formula  symmetry  system  method  result  observed
BiOI  Pnma  -  DFT-r2SCAN  hole conductivity effective mass (directional harmonic mean) 0.795 m₀; highest Γ-point phonon frequency of the simulation cell 506.8 1/cm  -
Sb<sub>2</sub>S<sub>3</sub>  C2/m  nanosheet, 1 layer  HSE06@PBE  computed minimum vertical band gap 1.978 eV  bulk Sb2S3 (Pnma): smallest direct gap = 1.72 eV (single crystal, direct, optical absorption)
ordered ZnSe<sub>0.5</sub>Te<sub>0.5</sub>  P3m1  -  DFT-PBEsol  average volume per atom 25.1 Å³/atom  -
Zr<sub>6</sub>FeTe<sub>2</sub>  P-62m  -  DFT (LDA)  average volume per atom 20.0 Å³/atom  -
zinc blende GaBi  -  neutral antisite bismuth on the gallium sublattice, 32-atom cell, Ga-rich  SevenNet-l3i5 (machine-learned potential)  formation enthalpy 0.45 eV  -
Al<sub>4</sub>As<sub>3</sub>F<sub>3</sub>  Cm  -  DFT-PBE  smallest interatomic separation 1.740 Å  -
Fe<sub>4</sub>Co  C2/m  (1 0 0) face, 17.1 Å film  DFT-PBEsol  net spin moment 2.36 μ_B/atom  -
HfZrCN  P3m1  neutral antisite hafnium on the zirconium sublattice, 36-atom cell, from the pure elements  DFT-PBEsol  formation enthalpy -0.10 eV  -
RuSbAs  Pmn2<sub>1</sub>  under -1% of biaxial strain in the (010) plane (on the ordered crystal's own axes)  DFT-PBE  a 3.092 Å; cell parameter along the b axis 6.527 Å; unit-cell parameter c 5.693 Å  -
SiGe  C2/c  (001) surface, 13.9 Å film, hydrogen-capped  DFT (LDA)  E<sub>vac</sub> − E<sub>VBM</sub> 4.84 eV  -
ordered W<sub>0.5</sub>Mo<sub>0.5</sub>Al<sub>5</sub>  P312  neutral missing aluminum atom (site 3 of 5), 36-atom cell  DFT-PBE  mean outward relaxation of the nearest neighbours around the defect -0.024 Å; maximum atomic displacement in the host lattice 0.141 Å  -
tetragonal CaC<sub>2</sub>  -  (1 1 0) face, 16.2 Å film  HSE06@PBE  computed minimum vertical band gap 2.889 eV  -